Simulation summary

## aqueous cleavage of the Si-N bond of SiCl(OH)2-NHSiH3 (a cluster model of nitride with leftover Cl) by HF2⁻, 3 additional explicit water molecules, 1 M etchant, associative mechanism
ωB97M-V/SMD//B3LYP-D4 results
remark: this method missed its lab check
electronic energy ΔE of the prereaction complex referenced to the free reactants: -56.2 kJ mol⁻¹
electronic energy of transition state 1 (silicon–fluorine bond formation) referenced to the infinitely separated reactants: -5.2 kJ mol⁻¹
ΔE_el(separated reactants → intermediate adduct): -83.1 kJ mol⁻¹
second-step (Si–N bond scission) transition-state electronic energy relative to the reactants at infinite separation: -73.8 kJ mol⁻¹
electronic energy ΔE of the product complex referenced to the free reactants: -128.2 kJ mol⁻¹